Simulation summary

[r2SCAN+rVV10 with HSE06 band edges] NaBiO3(0001)/AlInN2(010) [wurtzite (10-10)] interface: valence offset (film less substrate) = -2.16 eV, conduction offset (film less substrate) = -2.04 eV
[r2SCAN+rVV10 with HSE06 band edges] R-3c PrAlO3(11-20) on P3121 Te(10-10) (remark: 4f levels left out): valence offset (film less substrate) = -2.88 eV, conduction offset (film less substrate) = 2.15 eV
[r2SCAN+rVV10 with HSE06 band edges] ZnP2(001)/AlInP2(001) [zincblende (100)] interface: valence offset (film less substrate) = -0.122 eV, conduction offset (film less substrate) = -0.184 eV
[r2SCAN+rVV10 with HSE06 band edges] P-4m2 AlInP2(112) [zincblende (110)] on R-3m CdCN2(11-20): valence offset (film less substrate) = 0.773 eV, conduction offset (film less substrate) = -0.638 eV
[r2SCAN+rVV10 with HSE06 band edges] Na2PtO2(011)/CaF2(110) interface, lattice match 2: valence offset (film less substrate) = 4.88 eV, conduction offset (film less substrate) = -1.42 eV
[r2SCAN+rVV10 with HSE06 band edges] Ba2BiSbO6(11-20)/BaZrO3(110) interface: valence offset (film less substrate) = 1.47 eV, conduction offset (film less substrate) = -0.511 eV
[r2SCAN+rVV10 with HSE06 band edges] Sr2NBr(0001)/CuGaSe2(101) interface: valence offset (film less substrate) = -0.549 eV, conduction offset (film less substrate) = 0.965 eV
[r2SCAN+rVV10 with HSE06 band edges] R-3m Cs2O(0001) on Fm-3m Mg2Sn(111): valence offset (film less substrate) = -0.322 eV, conduction offset (film less substrate) = 1.90 eV
[r2SCAN+rVV10 with HSE06 band edges] R-3 La4Ti3O12(01-12) on Pnma BaCO3(100): valence offset (film less substrate) = -0.0254 eV, conduction offset (film less substrate) = -1.79 eV
[r2SCAN+rVV10 with HSE06 band edges] NbRuSb(100)/SnSe(010) [Cmcm] interface: valence offset (film less substrate) = -0.144 eV, conduction offset (film less substrate) = 0.360 eV
[r2SCAN+rVV10 with HSE06 band edges] R-3 MgPSe3(0001) on I-42d CuGaSe2(101): valence offset (film less substrate) = -0.915 eV, conduction offset (film less substrate) = 0.723 eV
[r2SCAN+rVV10 with HSE06 band edges] Fm-3m NaF(100) on 4H SiC(10-10): valence offset (film less substrate) = -4.11 eV, conduction offset (film less substrate) = 1.58 eV
[r2SCAN+rVV10 with HSE06 band edges] ThS2(011)/tetragonal BaTiO3(110) interface: valence offset (film less substrate) = 1.90 eV, conduction offset (film less substrate) = 0.261 eV
[r2SCAN+rVV10 with HSE06 band edges] HfSe2(0001)/In2Si2O7(110) interface: valence offset (film less substrate) = 2.05 eV, conduction offset (film less substrate) = -1.73 eV
[r2SCAN+rVV10 with HSE06 band edges] I-42d AgAlTe2(101) on Fm-3m BaF2(111), fit 2: valence offset (film less substrate) = 4.67 eV, conduction offset (film less substrate) = -2.20 eV
[r2SCAN+rVV10 with HSE06 band edges] MnF2(101)/MoSe2(0001) interface: valence offset (film less substrate) = -1.23 eV, conduction offset (film less substrate) = 2.18 eV
[r2SCAN+rVV10 with HSE06 band edges] Fm-3m SrO(100) on Pnnm CaBr2(100): valence offset (film less substrate) = 3.83 eV, conduction offset (film less substrate) = 2.72 eV
[r2SCAN+rVV10 with HSE06 band edges] LaSeF(0001)/PbSe(111) interface: valence offset (film less substrate) = -1.17 eV, conduction offset (film less substrate) = 0.968 eV
[r2SCAN+rVV10 with HSE06 band edges] Immm CsO(010) on F-43m AlSb(110): valence offset (film less substrate) = 0.0828 eV, conduction offset (film less substrate) = 1.76 eV
[r2SCAN+rVV10 with HSE06 band edges] CsPbCl3(100)/CaMg2Sb2(0001) interface: valence offset (film less substrate) = -1.21 eV, conduction offset (film less substrate) = -0.831 eV
[r2SCAN+rVV10 with HSE06 band edges] InAs(111)A/Sb2Te3(0001) interface: valence offset (film less substrate) = 0.434 eV, conduction offset (film less substrate) = 0.513 eV
[r2SCAN+rVV10 with HSE06 band edges] KH(110)/GaAs(110) interface, lattice match 2: valence offset (film less substrate) = -2.67 eV, conduction offset (film less substrate) = 0.527 eV
[r2SCAN+rVV10 with HSE06 band edges] hexagonal CdS(10-10)/Mg2Ge(110) interface: valence offset (film less substrate) = -1.68 eV, conduction offset (film less substrate) = 0.0860 eV
[r2SCAN+rVV10 with HSE06 band edges] BiO2(100)/AlInN2(010) [wurtzite (10-10)] interface, lattice match 2: valence offset (film less substrate) = -1.41 eV, conduction offset (film less substrate) = -1.62 eV
[r2SCAN+rVV10 with HSE06 band edges] CaMg2Bi2(0001)/tetragonal BaTiO3(110) interface, lattice match 3: valence offset (film less substrate) = 3.91 eV, conduction offset (film less substrate) = 1.20 eV
[r2SCAN+rVV10 with HSE06 band edges] Fm-3m PbS(100) on Fm-3m ZrO2(111): valence offset (film less substrate) = 2.70 eV, conduction offset (film less substrate) = -1.85 eV
[r2SCAN+rVV10 with HSE06 band edges] P63mc ZnS(0001)B [4H polytype] on F-43m AlP(111)A: valence offset (film less substrate) = -0.237 eV, conduction offset (film less substrate) = 0.940 eV
[r2SCAN+rVV10 with HSE06 band edges] BaTiSi3O9(0001)/WSe2(0001) interface: valence offset (film less substrate) = -2.85 eV, conduction offset (film less substrate) = 0.798 eV
[r2SCAN+rVV10 with HSE06 band edges] Mg3P2O8(011)/hexagonal GaN(11-20) interface: valence offset (film less substrate) = -2.56 eV, conduction offset (film less substrate) = 1.48 eV
[r2SCAN+rVV10 with HSE06 band edges] P2O5(100)/cubic CdSe(110) interface: valence offset (film less substrate) = -4.90 eV, conduction offset (film less substrate) = 1.32 eV
[r2SCAN+rVV10 with HSE06 band edges] P-3m1 SrZn2As2(10-11) on I-42d CuGaS2(103): valence offset (film less substrate) = 1.05 eV, conduction offset (film less substrate) = -0.0445 eV
[r2SCAN+rVV10 with HSE06 band edges] monoclinic HfZrO4(001) [ferroelectric hafnia (100)]/Bi2Te2S(0001) interface: valence offset (film less substrate) = -3.24 eV, conduction offset (film less substrate) = 2.25 eV